With PET-OMat-S (machine-learned potential), we obtain for FeGa (Pm$\bar{3}$m) a G$_H$ of 56.11 GPa, a Hill-averaged Young's modulus of 151.2 GPa, a C$_{11}$ of 199.5 GPa, a C$_{12}$ of 148.3 GPa, a C$_{44}$ of 94.24 GPa and a ν (Hill average) of 0.348.
Calculations on Cs$_2$La$_2$Bi$_2$S (I4/mmm) (at the lattice parameters of Cs$_2$Lu$_2$Bi$_2$S) with HSE yield an average DOS within approximately ±0.2 eV of the Fermi level of 0.260 states/eV per atom.
With SG4, we obtain for Ag$_8$In$_3$Sb (R3m) (remark: doubtful: the k-mesh, or the interpolation on it, may be too coarse) an average DOS within approximately ±0.4 eV of the Fermi level of 0.271 states/eV per atom.
With GGA-PBEsol, we obtain for RbCdCl$_2$Br (P4/mmm) a bulk modulus K of 33 GPa.
With GGA-PBEsol, we obtain for Ba$_3$MoO$_6$ (C2/m) (+2.25% [100]/[010] shear strain) a directional harmonic mean hole mass ⟨1/m$_h$*⟩⁻¹ of 1.800 m0, an energy difference ΔE with respect to the unstrained lattice of 0.190 meV atom⁻¹ and a shear stress component of 0.167 GPa.
Calculations on Bi4As2S3 (P-3m1) with r2SCAN+D3(BJ) yield a computed direct gap E$_g$,dir of 0.965 eV.
Calculations on Ir$_4$In$_3$Sn$_3$ (P2/m) with r²SCAN yield a V/N of 19 A^3/atom.
With r²SCAN, we obtain for Ag$_2$CdSiS$_2$Se$_2$ (C2) (+0.8% [010] uniaxial strain) an electron effective mass of 0.17 m0.